Ge(100)-(2×1), with one SH and one H on each dimer, and every SH on the same side of the row, etch step (*Ge)2(*GeH)Ge(SH) + HF(g) → (*Ge)(*GeH)GeF(SH) + *GeH (HF breaking the Ge-Ge back bond), at a site where one Ge atom starts bonded to S at 2.26, Ge at 2.45, Ge at 2.46, Ge at 2.50 Å, 1.28 nm² cell | r2SCAN+rVV10 | new germanium–fluorine bond length in the product: 1.77 Å | new germanium–hydrogen bond length in the product: 1.53 Å